Q: What does PET-OMat-S (machine-learned potential) give for CoPtNi2Cu4 (I4mm)?
A: The bulk elastic modulus is 175 GPa.

Q: What does HISS give for Zr3PtNiAgAl3 (P-6)?
A: The density of states within about 0.4 eV of the Fermi energy is 0.408 states/eV per atom.

Q: What does DFT-PBEsol give for Mn2B (Fddd) (+3% isotropic strain within the (100) plane)?
A: The density of states within about 0.4 eV of the Fermi energy is 1.092 states/eV per atom, the ΔE vs. the undeformed cell is 31.07 meV/atom and the average of the two in-plane principal stresses (tension taken as positive) is 18.38 GPa.

Task: estimate the DFT (r2SCAN) result for ReSnTeS2Se (Cm) (-1.5% isotropic strain within the (010) plane).
Answer: length of lattice vector a 12.30 angstrom, b-axis length 7.093 angstrom, unit-cell parameter c 8.998 angstrom, volumetric mass density 6.587 g/cm3, mean distance to the closest neighbouring atom 2.474 angstrom and shortest bond length from S to its first coordination sphere 2.334 angstrom

Q: What does SOGGA11 give for Mn5ZnGa4 (P4/mmm)?
A: The density of states within about 0.2 eV of the Fermi energy is 0.560 states/eV per atom, the electron spin polarization in an energy window around EF is -23.98 % and the maximum local spin moment is 2.409 Bohr magnetons.

Q: What does MACE-MPA-0 (machine-learned potential) give for Sr3NiO4 (R-3c)?
A: The volume is 16.0 Å3/atom.

Q: What does MACE-MPA-0 (machine-learned potential) give for URhGa5 (P4/mmm) (+2.4% uniaxial strain along [100], other dimensions held)?
A: The frequency of the lowest Γ-point optical mode (negative values denote imaginary frequencies) is 94.35 1/cm.

Task: estimate the PBEsol+DMFT result for TiZr2C2 (Immm).
Answer: maximum PM-phase persistent d-shell moment 0.090 Bohr magnetons, largest unscreened (instantaneous) d-shell local moment 1.535 Bohr magnetons and ratio of the quasiparticle effective mass to the band mass 1.074

Task: estimate the DFT (r2SCAN) result for In3Ga3Al4P6Bi4 (Cm).
Answer: mean distance d_avg of the 4 nearest atoms from the Bi site 2.712 angstrom

Task: estimate the BEEF-vdW result for Ni3In (P63/mmc) (at 4 GPa).
Answer: magnetization M 0.12 Bohr magnetons per atom

Task: estimate the DFT (r2SCAN) result for Hf2RuAl3 (P6_3/mmc).
Answer: bulk elastic modulus 155 GPa

Q: What does DFT-PBEsol give for VCuTe2 (P2_1/m) (spiral order, spins rotating in 90° steps)?
A: The mean distance to the closest neighbouring atom is 2.592 angstrom.

Q: What does DFT (r2SCAN) give for ScGaO3 (P6_3/mmc) (in the unit cell of ScInO3)?
A: The directional harmonic mean hole mass ⟨1/mh*⟩⁻¹ is 0.627 m₀.

Task: estimate the PBEsol+U+SOC result for NdBiTe (P4/nmm) (remark: doubtful).
Answer: density of states within about 0.2 eV of the Fermi energy 0.119 states/eV per atom

Q: What does DFT (r2SCAN) give for Fe2Co3Ni2 (R3m) (in the unit cell of Ru2Co3Ni2)?
A: The magnetization M is 1.82 Bohr magnetons per atom.

Task: estimate the r2SCAN+SOC result for W5Mo3 (P4/mmm) (remark: doubtful).
Answer: density of states within about 0.2 eV of the Fermi energy 0.394 states/eV per atom

Q: What does hybrid DFT (HSE06) give for Ti4Si3O (Cmmm)?
A: The Debye temperature derived from elastic moduli is 459.0 K.

Task: estimate the DFT (r2SCAN) result for FeCu2Co2Pt4 (Cm).
Answer: magnetization M 0.94 Bohr magnetons per atom

Task: estimate the MACE-MPA-0 (machine-learned potential) result for RuSi (Pmmn) (remark: doubtful: it relaxed to a cell whose proportions differ from the given one's by over 8%).
Answer: volume 13.3 Å3/atom

Q: What does DFT-PBEsol give for MnNi5Zn6 (Immm)?
A: The magnetization M is 0.28 Bohr magnetons per atom.

Task: estimate the hybrid DFT (HSE06) result for Li2Lu2Pd2PbSi (R3m).
Answer: volume 17.5 Å3/atom

Task: estimate the MS2 result for Sr5PbSe6 (P-31m).
Answer: CBM effective mass 1.25 m₀

Task: estimate the hybrid DFT (HSE06) result for ScAuAl (P-62c).
Answer: density of states within about 0.4 eV of the Fermi energy 0.340 states/eV per atom

Task: estimate the DFT (r2SCAN) result for Al2MoC2 (P-6m2).
Answer: calculated VBM–CBM gap 0.00 eV